At the HISS level, a (100)-oriented surface of FrNaH2 (P4/nmm) (13.5 Å film) shows a calculated E_gap of 3.69 eV.
At the DD-RSH-CAM level, Si2S3O (C2) shows a calculated E_gap of 5.38 eV.
At the HSE03 level, the (11-20) surface of Al5P2Sb3 (R3m) (8.3 Å film) shows a calculated E_gap of 1.31 eV.
At the HSE06 level, a (110)-oriented surface of Co2CuAl3 (P4/mmm) (8.0 Å film) shows a calculated E_gap of 0.00 eV.
According to HSE06, TaTiNi10 (C2/m) has a calculated E_gap of 0.00 eV.
At the r2SCAN level, AgAt (F-43m) shows a calculated E_gap of 0.92 eV.
At the r2SCAN level, Ba2HfZrSn4O14 (C2) shows a calculated E_gap of 2.83 eV.
According to mBEEF, Cs2Na2SeTe (P4mm) has a calculated E_gap of 2.88 eV.